Calculated properties

Calculations on a C atom (in C2H3O2; bonded to 3 H and C) of the adsorbed product of the step OH* + AcOH → OAc* + H2O on hydroxylated β-Ga2O3(010), with 5.8 terminal OH and 5.8 bridging OH per nm² (coverage 0.73 per nm²) with PBEsol ΔSCF on r²SCAN+rVV10 geometries (remark: not checked against measurements; the product may have lower forms) yield a C 1s CLS vs. the C site with 3 H and one C as bonded neighbors in gas-phase AcOH of -0.93 eV.
With PBEsol ΔSCF on r²SCAN+rVV10 geometries, we obtain for a C atom (bonded to 3 H and N; the higher in binding energy of 2 such) of intact adsorbed 1,3-dimethylimidazol-2-ylidene on hydroxylated (-111) face of monoclinic-phase ZrO2 bearing 4.5 bridging OH groups per square nanometer (surface coverage 0.75 nm⁻²) (remark: not checked against measurements; a bond of the surface opens) a core-level C 1s binding-energy shift (relative to C bonded to 3 H and N in gaseous IMe) of -0.39 eV.
With PBEsol ΔSCF on r²SCAN+rVV10 geometries, we obtain for a C atom (in C10H24N3O3W; bonded to N and 3 C; one of 2 alike) of the adsorbed product of the step O-W(NtBu)2(NMe2)* + O3 → O-W(NtBu)2(NMeCH2-OOOH)* (earlier: W(NtBu)2(NMe2)2 binds at O-H and loses NMe2 as HNMe2) on α-cristobalite SiO2(101) with 4.9 Q³ silanols/nm² (surface coverage 0.61 nm⁻²) (remark: not checked against measurements; the product may have lower forms) a core-level C 1s binding-energy shift (relative to C bonded to N and 3 C in gaseous W(NtBu)2(NMe2)2) of 0.32 eV.
Calculations on a Na_C center in diamond (carbon) (charge -3, atom: C with 3 C at 1.46 Å and 1 Na at 1.89 Å, 1.9 Å from the defect) with HSE06 ΔSCF on r²SCAN geometries (remark: such values missed their lab check; one k-point can split like atoms by about 0.3 eV) yield a C 1s core-level binding energy shift from the defect-free crystal of -6.24 eV.
With PBEsol ΔSCF on r²SCAN+rVV10 geometries, we obtain for a C atom (in C6H18N3Zr; bonded to 3 H and N; C-N 1.45 Å; one of 5 alike) of the adsorbed product of the step Zr(NMe2)4 → Zr(NMe2)3* + NMe2* on pristine p(2×2)-reconstructed Ge(100) with buckled dimers (surface coverage 0.78 nm⁻²) (remark: not checked against measurements; the product may have lower forms) a C 1s core-level shift (CLS) vs. gas-phase Zr(NMe2)4 C bonded to 3 H and N, mean of 8 alike atoms of 0.20 eV.
Calculations on a C atom (in C2CoNO3; bonded to O and Co; one of 2 alike) of the adsorbed product of the step Co(CO)3(NO) → Co(CO)2(NO)* + CO on (-111)-oriented monoclinic HfO2 after surface hydroxylation (2.3 × 10¹⁴ terminal and 2.3 × 10¹⁴ bridging OH groups/cm²) (surface coverage 0.76 nm⁻²) with PBEsol ΔSCF on r²SCAN+rVV10 geometries (remark: not checked against measurements; the product may have lower forms; less sure, as electrons probably drifted into a level that the hole pulls down) yield a C 1s binding energy shift relative to C bonded to O and Co in gas-phase Co(CO)3(NO) of -1.85 eV.
Calculations on a C atom (bonded to H, 2 C and Co; one of 5 alike) of intact adsorbed CoCp(CO)2 on bare AlN(10-10) (coverage 1.08 per nm²) with HSE06 ΔSCF on r²SCAN+rVV10 geometries (remark: not checked against measurements) yield a core-level C 1s binding-energy shift (relative to C bonded to H, 2 C and Co in gaseous CoCp(CO)2) of -0.72 eV.
Calculations on a C atom (bonded to 3 H and N; C-N 1.46 Å) of intact adsorbed Hf(NEtMe)4 on O-precovered Ru(0001) (0.25 ML, hcp sites, 2×2) (surface coverage 0.57 nm⁻²) with RPBE ΔSCF on r²SCAN+rVV10 geometries (remark: not checked against measurements; the hole is probably overscreened in this small cell; a charge-transfer final state, so the main line may lie higher) yield a core-level C 1s binding-energy shift (relative to C bonded to 3 H and N in gaseous Hf(NEtMe)4, a mean over 4 such atoms, after adding the adsorbate-free surface's work function) of 0.65 eV.
With PBEsol ΔSCF on r²SCAN+rVV10 geometries, we obtain for a C atom (in C2H5Al; bonded to 2 H, C and Al) of reacted AlEt3 (split into C2H5Al (on Pd) and 2 × C2H5 (on Pd)) on pristine palladium (111) substrate (surface coverage 0.95 nm⁻²) (remark: not checked against measurements; other products may be lower) a core-level C 1s binding-energy shift (relative to C bonded to 2 H, C and Al in gaseous AlEt3, after adding the adsorbate-free surface's work function) of -0.56 eV.
With HSE06 ΔSCF on r²SCAN+rVV10 geometries, we obtain for a C atom (bonded to 2 H, C and Ga; one of 3 alike) of intact adsorbed GaEt3 on Si(100)-(2×1), with one NH2 and one H on each dimer, and every NH2 on the same side of the row (coverage 0.85 per nm²) (remark: not checked against measurements) a ΔBE(C 1s) relative to C bonded to 2 H, C and Ga in gaseous GaEt3 of -2.05 eV.
With PBEsol ΔSCF on r²SCAN+rVV10 geometries, we obtain for a C atom (bonded to 3 H and C; one of 6 alike) of intact adsorbed SiH2(NHtBu)2 on bare Cu(111) (coverage 0.67 per nm²) (remark: not checked against measurements; the hole is probably overscreened in this small cell; a charge-transfer final state, so the main line may lie higher) a core-level C 1s binding-energy shift (relative to C bonded to 3 H and C in gaseous SiH2(NHtBu)2, after adding the adsorbate-free surface's work function) of 0.13 eV.
Calculations on a C atom (in a molecule with no bond to the surface; bonded to 3 C and Ru; one of 3 alike) of intact adsorbed (2,4-dimethylpentadienyl)(ethylcyclopentadienyl)ruthenium on a-Al2O3 functionalized with OH at 7.2 groups/nm² (surface coverage 0.90 nm⁻²) with HSE06 ΔSCF on r²SCAN+rVV10 geometries (remark: not checked against measurements; one small patch, and a learned potential made the glass; the surface is metastable, as it has a lower form) yield a core-level C 1s binding-energy shift (relative to C bonded to 3 C and Ru in gaseous Ru(EtCp)(dmpd), a mean over 3 such atoms) of -0.28 eV.
With r²SCAN ΔSCF on r²SCAN+rVV10 geometries, we obtain for a C atom (in C6H5CoO; bonded to O and Co, and to Pt of the surface) of the adsorbed product of the step CoCp(CO)2 → Co(C5H5)(CO)* + CO* on pristine platinum (111) substrate (surface coverage 0.94 nm⁻²) (remark: not checked against measurements; not fully relaxed in its magnetic state; the product may have lower forms) a C 1s CLS (ref. C bonded to O and Co in gaseous Co(C5H5)(CO)2, work function of the adsorbate-free surface added) of -1.31 eV, an initial-state part of the C 1s shift (relative to C bonded to O and Co in gaseous CoCp(CO)2, after adding the adsorbate-free surface's work function) of 1.48 eV and a final-state (screening) part of the C 1s shift (relative to C bonded to O and Co in gaseous CoCp(CO)2, after adding the adsorbate-free surface's work function) of -2.79 eV.
Calculations on a C atom (in CH3In; bonded to 3 H and In) of the adsorbed product of the step O-H* + O-InMe2* → (O)2InMe* + CH4 (earlier: InMe3 binds at O-H and loses Me as CH4) on hydroxylated rutile SnO2(110) with 4.7 terminal and 4.7 bridging OH per nm² (surface coverage 0.78 nm⁻²) with r²SCAN ΔSCF on r²SCAN+rVV10 geometries (remark: not checked against measurements; the product may have lower forms) yield a C 1s core-level shift (CLS) referenced to C with 3 H and one In as bonded neighbors in the free TMIn molecule of -0.04 eV, an initial-state part of the C 1s shift relative to C bonded to 3 H and In in gaseous InMe3 of 1.00 eV and a final-state effect in the C 1s core-level binding energy shift with respect to C coordinated to 3 H and In in gas-phase TMIn of -1.04 eV.
With HSE06 ΔSCF on r²SCAN+rVV10 geometries, we obtain for a C atom (in C6H18N3Zr; bonded to 2 H, N and C; one of 2 alike) of the adsorbed product of the step N-Zr(NEtMe)3* + NH3 → N-Zr(NH2)(NEtMe)2* + HNEtMe (earlier: Zr(NEtMe)4 binds at N-H and loses NEtMe as HNEtMe) on β-Si3N4(0001) surface with 6.0 NH2 and 6.0 NH groups per nm² (surface coverage 0.67 nm⁻²) (remark: not checked against measurements; the product may have lower forms) a C 1s core-level shift (CLS) vs. gas-phase TEMAZ C bonded to 2 H, N and C of -1.57 eV.
With PBEsol ΔSCF on r²SCAN+rVV10 geometries, we obtain for a C atom (bonded to 3 H and N; C-N 1.44 Å; one of 2 alike) of intact adsorbed Hf(NMe2)4 on MgO(111) after surface hydroxylation, with 13.1 OH/nm² in bridging positions (surface coverage 1.09 nm⁻²) (remark: not checked against measurements) a C 1s binding-energy shift relative to gas-phase Hf(NMe2)4 (C bonded to 3 H and N), averaged over 8 atoms of this kind of -2.37 eV.
Calculations on a C atom (bonded to 3 Si at 1.86 to 1.95 Å and 1 P at 1.89 Å; bonded to the added P; 1.4 Å into the 4H-SiC from the interface at the Si face (0001) of 4H-SiC) at a Si dangling bond (backed by three C) with P in place of the Si (charge 0; 0.6 Å into the 4H-SiC from the interface at the Si face (0001) of 4H-SiC) in a stack of SiO2 on the polar faces of 4H-SiC with HSE06 ΔSCF (remark: atoms' shifts narrowly missed their lab check; one small model of the interface) yield a XPS binding-energy shift of C 1s from the same atom's defect-free value of 0.42 eV.
Calculations on a C atom (in C2H7O3Ti; bonded to 3 H and O; one of 2 alike) of the adsorbed product of the step O-Ti(OMe)3* + H2O → O-Ti(OH)(OMe)2* + MeOH (earlier: Ti(OMe)4 monomer binds at O-H and loses OMe as MeOH) on hydroxylated (001) face of anatase-phase TiO2 bearing 4.7 terminal OH groups per square nanometer (surface coverage 0.78 nm⁻²) with HSE06 ΔSCF on r²SCAN+rVV10 geometries (remark: not checked against measurements; the real surface's full reconstruction is left out; the product may have lower forms) yield a core-level C 1s binding-energy shift (relative to C bonded to 3 H and O in gaseous Ti(OMe)4) of -0.34 eV.
With PBEsol ΔSCF on r²SCAN+rVV10 geometries, we obtain for a C atom (bonded to 3 H and C; one of 4 alike) of intact adsorbed SiH3(NiPr2) on clean NiSi(010) surface (indexed in Pnma with b as the shortest axis) (surface coverage 0.89 nm⁻²) (remark: not checked against measurements; the thin slab distorts; the surface is metastable, as it has a lower form) an EB(C 1s) + Φ(adsorbate-free surface) − EB(C 1s, C bonded to 3 H and C in SiH3(NiPr2) gas) of -0.96 eV.
Calculations on a C atom (in C6H17N2OZr; bonded to 3 H and N; one of 2 alike) of the adsorbed product of the step O-Zr(NEtMe)3* + H2O → O-Zr(NEtMe)2(OH)* + HNEtMe (earlier: Zr(NEtMe)4 binds at O-H and loses NEtMe as HNEtMe) on a-InGaZnO4 functionalized with OH at 6.9 groups/nm² (surface coverage 0.86 nm⁻²) with HSE06 ΔSCF on r²SCAN+rVV10 geometries (remark: not checked against measurements; one small patch, and a learned potential made the glass; the surface is metastable, as it has a lower form; the product may have lower forms) yield a carbon 1s core-level binding-energy shift relative to gas-phase TEMAZ C bonded to 3 H and N, averaged over 4 atoms of -0.24 eV.
With HSE06 ΔSCF on r²SCAN geometries, we obtain for the (C_Si–Si_C) defect complex in 4H-silicon carbide (4H polytype, charge 0, on the Si site with 4 C at 1.88 to 1.89 Å and the C site with 4 Si at 1.88 to 1.90 Å, atom: C with 3 C at 1.65 to 1.66 Å and 1 Si at 1.85 Å, part of the defect) (remark: such values missed their lab check) a C 1s binding energy minus its site-averaged value in the defect-free lattice of 2.33 eV.
With RPBE ΔSCF on r²SCAN+rVV10 geometries, we obtain for a C atom (bonded to 3 H and C; 2.8 Å above the adsorbate-free surface's top heavy atom; one of 2 alike) of intact adsorbed tBuCOOH on clean TiN(100) slab (surface coverage 0.86 nm⁻²) (remark: not checked against measurements; at best metastable, as a reacted form is lower; the hole is probably overscreened in this small cell) a core-level C 1s binding-energy shift (relative to C bonded to 3 H and C in gaseous tBuCOOH, a mean over 3 such atoms, after adding the adsorbate-free surface's work function) of -2.13 eV.
With RPBE ΔSCF on r²SCAN+rVV10 geometries, we obtain for a C atom (bonded to H, 2 C and Mg, and to Ta of the surface; C-C 1.57 to 1.63 Å, C-Mg 2.20 Å, C-surface Ta 2.38 Å; one of 2 alike) of intact adsorbed MgCp2 on bare, distorted (100) surface of cubic TaN (surface coverage 0.65 nm⁻²) (remark: not checked against measurements; the thin slab distorts; the surface is metastable, as it has a lower form; partly dissociated, with a bond stretched by over 18%; the slab is probably too thin, so it may be 0.4 eV off) a core-level C 1s binding-energy shift (relative to C bonded to H, 2 C and Mg in gaseous MgCp2, after adding the adsorbate-free surface's work function) of -2.50 eV.
Calculations on a C atom (in C2H6Al; bonded to 3 H and Al) of the adsorbed product of the step AlHMe2 → AlMe2* + H* on bare Ir(111) (coverage 0.98 per nm²) with r²SCAN ΔSCF on r²SCAN+rVV10 geometries (remark: not checked against measurements; the product may have lower forms) yield a core-level C 1s binding-energy shift (relative to C bonded to 3 H and Al in gaseous AlHMe2, after adding the adsorbate-free surface's work function) of -0.86 eV, an initial-state part of the C 1s shift (relative to C bonded to 3 H and Al in gaseous AlHMe2, after adding the adsorbate-free surface's work function) of 1.08 eV and a final-state (screening) part of the C 1s shift (relative to C bonded to 3 H and Al in gaseous AlHMe2, after adding the adsorbate-free surface's work function) of -1.94 eV.
With CCSD(T) with a fixed core hole on r²SCAN+rVV10 geometries, we obtain for a C atom (bonded to 3 H and C; one of 3 alike) of gaseous isobutane (isolated-molecule calculation) a XPS chemical shift of C 1s vs. C bonded to 4 H in CH4(g) of -0.42 eV.
Calculations on a C atom (in C7H11NZr; bonded to 3 H and N; one of 2 alike) of the adsorbed product of the step O-H* + O-Zr(C5H5)(NMe2)2* → (O)2Zr(C5H5)(NMe2)* + HNMe2 (earlier: ZrCp(NMe2)3 binds at O-H and loses NMe2 as HNMe2) on hydroxylated hexagonal La2O3(0001), with 10.0 OH per nm² (coverage 0.83 per nm²) with PBEsol ΔSCF on r²SCAN+rVV10 geometries (remark: not checked against measurements; one of several forms of this termination; the surface is metastable, as it has a lower form; the product may have lower forms; a little less sure, as it converged slowly) yield a XPS chemical shift of C 1s relative to carbon bonded to 3 H and N in gaseous cyclopentadienyl tris(dimethylamino)zirconium of -1.86 eV.
Calculations on a C atom (in C4H9S; bonded to 2 H and 2 C; one of 2 alike) of reacted BuSH (split into C4H9S (on Mo) and H (on Mo)) on Mo(110) with half a monolayer of O adsorbed at three-fold hollows in a (2×1) pattern (surface coverage 0.89 nm⁻²) with r²SCAN ΔSCF on r²SCAN+rVV10 geometries (remark: not checked against measurements; other products may be lower; the hole is probably overscreened in this small cell) yield a core-level C 1s binding-energy shift (relative to C bonded to 2 H and 2 C in gaseous BuSH, the lower in binding energy of 2 such, after adding the adsorbate-free surface's work function) of -0.90 eV, an initial-state part of the C 1s shift (relative to C bonded to 2 H and 2 C in gaseous BuSH, the lower in binding energy of 2 such, after adding the adsorbate-free surface's work function) of 0.58 eV and a final-state (screening) part of the C 1s shift (relative to C bonded to 2 H and 2 C in gaseous BuSH, the lower in binding energy of 2 such, after adding the adsorbate-free surface's work function) of -1.48 eV.
With HSE06 ΔSCF on r²SCAN+rVV10 geometries, we obtain for a C atom (in C3H9Si; bonded to 3 H and Si; one of 3 alike) of reacted SiMe3Cl (split into C3H9Si (on O) and Cl (on In)) on hydroxylated (111) surface of bixbyite-type In2O3 with a bridging OH coverage of 3.4 nm⁻² (surface coverage 0.56 nm⁻²) (remark: not checked against measurements; other products may be lower) a C 1s XPS chemical shift vs. C bonded to 3 H and one Si in gas-phase TMCS of -2.28 eV.
Calculations on a C atom (in C2H7OSn; bonded to 3 H and Sn; one of 2 alike) of the adsorbed product of the step O-SnMe3* + H2O → O-SnMe2(OH)* + CH4 (earlier: SnMe4 binds at O-H and loses Me as CH4) on hydroxylated wurtzite ZnO(0001), with 5.6 bridging OH per nm² (coverage 0.92 per nm²) with HSE06 ΔSCF on r²SCAN+rVV10 geometries (remark: not checked against measurements; the slab has an unscreened polarization field; the product may have lower forms) yield a core-level C 1s binding-energy shift (relative to C bonded to 3 H and Sn in gaseous SnMe4) of -1.55 eV.